Computed values

According to rev-vdW-DF2, Co(CH₂CHCH₂)(CO)₃* dissociation to Co(CH₂CHCH₂)(CO)₂* + CO* on CoSi₂(111)-Si has a TS Co···C distance (bond cleavage) of 1.98 Å, a ν‡ (magnitude of the imaginary frequency, fixed slab) of 118 cm^-1, a q_ads(TS), net Bader charge of -0.49 e and a zero-point vibrational energy correction to the forward reaction barrier of -0.03 eV.
At the rev-vdW-DF2 level, the reaction Co(cyclo[CCHCHCHCH])(Cp)* → Co(Cp)* + cyclo[CCHCHCHCH]* on Co(0001) (remark: the saddle has no imaginary mode on a rigid slab) shows a TS Co···C distance (bond cleavage) of 2.89 Å, a q_ads(TS), net Bader charge of -0.51 e and a zero-point vibrational energy correction to the forward reaction barrier of -0.04 eV.
At the rev-vdW-DF2 level, the reaction Co(CH3CH(CH2)CH3)(tmeda)Cl* → Co(tmeda)Cl* + CH3CH(CH2)CH3* on Al/Co-terminated CoAl(110) (tmeda: tetramethylethylenediamine) (remark: the barrier may be far too high, as the path may not begin at the reactant's lowest pose) shows a TS Co···C distance (bond cleavage) of 2.94 Å, a ν‡ (magnitude of the imaginary frequency, fixed slab) of 104 cm^-1, a q_ads(TS), net Bader charge of -0.99 e and a zero-point vibrational energy correction to the forward reaction barrier of 0.03 eV.